LDA predicts that a parallel bilayer of BN sliding from Ab Bc to Ab Ca stacking (under a vertical pressure of 1 GPa, sites lettered from the bottom, anions in capitals) (remark: not checked against measurements) has an in-plane lattice parameter a constrained to the monolayer value of 2.489 Å, a change in the electrostatic potential rise from the vacuum below to the vacuum above of -376.7 mV, a reversible 2D polarisation P_⊥ (half the absolute change in perpendicular dipole moment per unit area) of 1.667 pC/m, a sliding energy barrier of 6.18 meV per unit cell, an areal sliding energy barrier of 1.152 meV/Å^2 and a maximum interfacial shear stress between the sliding layers of 399 MPa. rev-vdW-DF2//r²SCAN+rVV10 gives RuCpEt(CO)2 adsorbed on hydroxylated monoclinic HfO2(-111), with 2.3 terminal OH and 2.3 bridging OH per nm² (coverage 0.76 per nm², intact) (remark: not checked against measurements) an adsorption energy, negative when adsorption is favourable of -0.94 eV. rev-vdW-DF2 gives SiIOC(CH3)(CHC(CH3)(O))* → acac* + SiI* on Co/Si-terminated CoSi(100) (acac: acetylacetonate) (remark: this method missed its lab check; close to its periodic image, so may depend on the cell's size; the saddle has no imaginary mode on a rigid slab; the barrier may be too low, as DFT didn't follow the whole path) an E_TS − E_IS, with the adsorbed reactant as initial state of 0.92 eV. PBE0-D3(BJ)/SMD//B3LYP-D4 gives the aqueous reaction between the F⁻ anion and Si(OH)3-CH2SiH3 (a cluster analogue of SiC or SiCO) that breaks the Si–C linkage (1 further explicit water, etchant at 1 mol/L, associative path) (remark: this method missed its lab check; the change with temperature is unreliable; B3LYP-D4 and ωB97M-V disagree, so the saddle may be misplaced; with so few waters the separated reactants lie too high, so the etchant seems too reactive) a log10 of the Eyring rate constant per bond (s⁻¹) at 80 °C and 1 M etchant of -3.0. HSE06 on r²SCAN+rVV10 geometries gives an unsupported (001) nanosheet comprising 6 cationic layers of orthorhombic Pca21-Hf0.5Zr0.5O2 (3 OH⁻ attached to the positive polar surface and 3 H⁺ to the negative one per 53 Å², 1×2 in-plane supercell, polar c axis, Hf planes alternating with Zr planes) (remark: not checked against measurements; sensitive to the arrangement of H; the k-mesh can miss a band edge) an electron affinity of the P+ face measured from the bulk E_C of 2.41 eV and an E_ea relative to the bulk conduction-band edge (negatively polarised face) of 1.69 eV. r²SCAN + transition-state theory with a kT/h prefactor predicts that a Si dangling bond (Si₂O back-bonds) near the interface of SiO2 with Si0.75Ge0.25(001) strained to the Si lattice (0.7 Å into the Si0.75Ge0.25 from interface 2, total charge 0, reaction: Si• + H2 → Si-H + H) (remark: one path at one site in one model; the released atom ends up bonded, not free; the same calculation in HSE06 missed its lab check) has a decadic logarithm of the forward rate constant in 1/s, corrected for zero-point energy, at 125 °C of 9.2, a decadic logarithm of the forward rate constant in 1/s, corrected for zero-point energy, at 400 °C of 11.0, a decadic logarithm of the ZPVE-corrected rate constant of the reverse reaction in s⁻¹ at 125 °C of 8.7 and a decadic logarithm of the ZPVE-corrected rate constant of the reverse reaction in s⁻¹ at 400 °C of 10.7. r²SCAN gives a free-standing 0.75 nm thick (100) film of RuAl [Pm-3m] (5 atomic layers, both faces Al-terminated, with 5.6 N atoms/nm² adsorbed in an ordered layer on the top face) (remark: the adsorbed layer is unstable against desorbing as molecules) a N height above the topmost atom of the film of 0.56 Å, a minimum distance between adsorbed N and its nearest Ru neighbor of 2.17 Å and a minimum distance between adsorbed N and its nearest Al neighbor of 2.18 Å. r²SCAN+rVV10 gives a single Cu adatom on Mo(110) with 0.25 ML In substituted into the top layer (remark: the added element's arrangement is assumed) a shortest distance to an Mo atom at the transition state of the lowest-barrier hop of 2.36 Å, a Δz from the clean surface's topmost atom, at the saddle point of the hop with the lowest activation energy of 1.57 Å, a net Bader charge at the saddle point of the lowest-energy hopping path of -0.13 e and a magnitude of the adatom's Hirshfeld magnetic moment (spin only) at the easiest hop's transition state of 0.00 Bohr magnetons. transition-state theory on ωB97M-V//r²SCAN+rVV10 gives MoO2Cl2 adsorbed on a full inhibitor layer of ethanol (bound by EtOH + OH* → C2H5O* + H2O; 4.7 per nm²) on amorphous Ta2O5 surface bearing 4.7 OH groups per nm² (1.27 nm² supercell, gas pressure 10 Pa) (remark: not checked against measurements; one patch of a glass that a learned potential made; the slab has a lower form; with estimated vibrations) a log10 θ_eq of the intact molecule at 400 °C, neglecting reactions of -7.4. DD-r²SCAN gives a Zn dopant on a Si site (ZnSi) in α-quartz silicon dioxide (total magnetization (μB): 2 for q = +2, 1 for q = +1) (remark: it has rearranged away from the named sites; the same atoms are lower as another defect; the spin is unsure; such values missed their lab check) a classical (Franck-Condon) emission energy for radiative electron capture at charge +2 of 6.84 eV, a vertical absorption energy for exciting an electron from the defect at charge +1 to the conduction band of 10.19 eV, a vertical photoluminescence energy for hole capture at charge +1 of 0.39 eV and a vertical excitation energy from the VBM to the defect level, initial charge state +2 of 3.74 eV. RPBE at r²SCAN's lattice gives Si on As's site next to Si on Ga's site in zinc-blende GaAs [F-43m] (charge 0, C3v symmetry, local vibrational mode: the highest of 4, shared by the defect's Si and Si) an ω_harm (64-site cell, 1 k-point) of 465 cm^-1. rev-vdW-DF2//r²SCAN+rVV10 gives the reaction Co* + 2 HCl(g) + NH3(g) → CoCl2(NH3)(g) + H2(g) at the added Co atom (originally bonded to 3 Co) on (0001) surface of cobalt with one adatom (surface unit cell of 1.31 nm²) (remark: not checked against measurements) an overall reaction energy, normalised to the number of atoms removed of -0.72 eV.